Computed values

GGA-PBEsol gives CuIn<sub>2</sub> (#225) (remark: doubtful) a D(E) averaged from about 0.4 eV below to about 0.4 eV above E<sub>F</sub> of 0.318 states/eV per atom.
GGA-PBEsol predicts that CHfNSc (#160) (remark: doubtful: the average over energy may be far from the value at the Fermi level itself, and can even change the other way) has a D(E) averaged from about 0.4 eV below to about 0.4 eV above E<sub>F</sub> of 0.118 states/eV per atom.
vdW-DF gives Ta2TiC3 (Immm) a D(E) averaged from about 0.4 eV below to about 0.4 eV above E<sub>F</sub> of 0.307 states/eV per atom.
GGA-PBEsol gives neutral V<sub>Ga</sub> in Ga<sub>3</sub>Y (#194) (supercell of 24 atoms) a D(E) averaged from about 0.4 eV below to about 0.4 eV above E<sub>F</sub> of 0.368 states/eV per atom.
TPSS gives Se<sub>B</sub> in hexagonal rhenium diboride (#194) (1 out of 16) a D(E) averaged from about 0.4 eV below to about 0.4 eV above E<sub>F</sub> of 0.157 states/eV per atom.
r2SCAN meta-GGA predicts that InGa3PBiSb2 (Cm) has a D(E) averaged from about 0.4 eV below to about 0.4 eV above E<sub>F</sub> of 0.050 states/eV per atom.
GGA-PBEsol predicts that SnSiGe2 (P-4m2) has a D(E) averaged from about 0.4 eV below to about 0.4 eV above E<sub>F</sub> of 0.059 states/eV per atom and a mixing enthalpy with respect to F-43m SiGe and F-43m SnGe of 43.19 meV/atom.
GGA-PBEsol predicts that MgCu2-type Ni<sub>2</sub>Sc has a D(E) averaged from about 0.4 eV below to about 0.4 eV above E<sub>F</sub> of 0.794 states/eV per atom.
LAK predicts that C<sub>3</sub>Ta<sub>2</sub>V (#139) has a D(E) averaged from about 0.4 eV below to about 0.4 eV above E<sub>F</sub> of 0.385 states/eV per atom.
LAK gives CaNi4PbSi2 (P-6m2) a D(E) averaged from about 0.4 eV below to about 0.4 eV above E<sub>F</sub> of 0.569 states/eV per atom.
GFN1-xTB (tight binding) predicts that SnC2Si5 (Amm2) (remark: doubtful: the average over energy may be far from the value at the Fermi level itself, and can even change the other way) has a D(E) averaged from about 0.4 eV below to about 0.4 eV above E<sub>F</sub> of 0.196 states/eV per atom.
r2SCAN meta-GGA predicts that AgAl<sub>6</sub> (#12) has a D(E) averaged from about 0.4 eV below to about 0.4 eV above E<sub>F</sub> of 0.367 states/eV per atom.